{"compound": "In monomer at an A step (square microfacet) on Au(111)", "method": "RPBE", "remark": "the same calculation in r2SCAN+rVV10 missed its lab check on barriers", "hopping barrier on the upper terrace [eV]": 0.046, "hopping barrier along the step's foot [eV]": 0.188, "barrier for descending the step by a hop, from its upper edge [eV]": 0.057, "Ehrlich-Schwoebel barrier by a hop (descent saddle less terrace saddle) [eV]": -0.006, "barrier for descending the step by exchange, from its upper edge [eV]": 0.100, "Ehrlich-Schwoebel barrier by exchange (descent saddle less terrace saddle) [eV]": 0.036}
{"compound": "isolated Ag atom adsorbed at the B-type ledge of Ir(111) (triangular microfacet geometry)", "method": "r2SCAN+rVV10", "remark": "this method missed its lab check on barriers; the program warned about an electronic state", "hopping barrier on the upper terrace [eV]": 0.111, "hopping barrier along the step's foot [eV]": 0.413, "barrier for descending the step by a hop, from its upper edge [eV]": 0.366, "Ehrlich-Schwoebel barrier by a hop (descent saddle less terrace saddle) [eV]": 0.258}
{"compound": "Co monomer at an A step (square microfacet) on Os(0001)", "method": "PBEsol", "remark": "the same calculation in r2SCAN+rVV10 missed its lab check on barriers", "hopping barrier on the upper terrace [eV]": 0.449, "hopping barrier along the step's foot [eV]": 1.156, "barrier for descending the step by a hop, from its upper edge [eV]": 0.697, "Ehrlich-Schwoebel barrier by a hop (descent saddle less terrace saddle) [eV]": 0.192}
{"compound": "isolated Ni atom adsorbed at the B-type ledge of Pd(111) (triangular microfacet geometry)", "method": "r2SCAN+rVV10", "remark": "this method missed its lab check on barriers; the slab's magnetism may be an artefact", "hopping barrier on the upper terrace [eV]": 0.166, "hopping barrier along the step's foot [eV]": 0.405, "barrier for descending the step by a hop, from its upper edge [eV]": 0.769, "Ehrlich-Schwoebel barrier by a hop (descent saddle less terrace saddle) [eV]": 0.645, "barrier for descending the step by exchange, from its upper edge [eV]": 0.207, "Ehrlich-Schwoebel barrier by exchange (descent saddle less terrace saddle) [eV]": 0.083}